Simulation summary

- Rh5VTi6 (Cmmm), (010)-oriented surface, 6.4 Å film: HSE06 calculated band gap 0.00 eV
- IrRh2Pt (P4/mmm): PET-OMAD-S (machine-learned potential) V/N 14.0 Å^3/atom
- triclinic WCuO4, Ni substituting for W (Ni_W), 1 in 4: r2SCAN (remark: not the ground state) a 4.564 Å, length of lattice vector b 4.866 Å, unit-cell parameter c 5.676 Å, average nearest-neighbor distance at the 6-coordinate dopant site 1.896 Å, relative change in mean atomic volume -6.109 %
- VZr2Hf2S10 (C2/m), neutral Hf-on-Zr antisite (Hf_Zr), 30-atom cell: HSEsol net spin magnetisation per cell 2 Bohr magnetons, maximum spin magnetic moment on a single atom 1.105 Bohr magnetons
- Sn3AgRh4Sr2 (P-4m2), neutral Sn-on-Rh antisite (Sn_Rh) (site 1 of 3), 30-atom cell: r2SCAN DOS near EF (about ±0.4 eV) 0.503 states/eV per atom
- Zn3AgPt12 (P4/mmm), neutral vacant Pt site (Va_Pt) (site 4 of 5), 32-atom cell: r2SCAN DOS near EF (about ±0.4 eV) 0.721 states/eV per atom
- GdLa2O3 (P-3m1), (10-10) surface, 9.2 Å film: HSEsol vacuum work function 3.12 eV
- Bi4ZnMgSr2 (I-4m2), (100)-oriented surface, 4.5 Å film: PBEsol surface energy per unit area 0.51 J m-2